Computed values

free-standing (-111) slab of monoclinic (P21/c) ZrO2 with 5 cation layers, 2×1 lateral cell, bare surfaces / LDA on r²SCAN+rVV10 geometries (remark: not checked against measurements) / surface formation energy (mean of both faces) 1.29 J/m² / energy above the bulk monoclinic (P21/c) polymorph 358.9 meV per cation / vacuum-level difference ΔE_vac between the two sides (absolute value) 0.00 eV
a free-standing (011) film of 8 cation layers cut from polar orthorhombic (Pca21) Hf0.5Zr0.5O2, polar axis c, Hf and Zr in alternate planes, with 1 H2O taken up on each face and 1 × (H⁺ taken off on the positive face and H⁺ added on the negative face) per 37 Å² cell / LDA on r²SCAN+rVV10 geometries (remark: not checked against measurements) / surface formation energy (mean of both faces, relative to the crystal and free H2O at 0 K) 0.83 J/m² / E_rel w.r.t. monoclinic P21/c bulk and H2O(g) at 0 K 285.2 meV per cation / parent-crystal ΔE vs. bulk monoclinic (P21/c) 43.3 meV per cation
free-standing (-111) slab of monoclinic (P21/c) HfO2 with 5 cation layers, -3% equibiaxial strain, adsorbate-free / r²SCAN on r²SCAN+rVV10 geometries (remark: not checked against measurements) / surface formation energy (mean of both faces, relative to the equally strained crystal) 1.12 J/m² / energy relative to the unstrained bulk monoclinic (P21/c) phase 397.9 meV per cation / total energy of the uncleaved crystal at matching strain relative to that of undeformed monoclinic bulk (space group P21/c) 111.4 meV per cation / vacuum-level difference ΔE_vac between the two sides (absolute value) 0.00 eV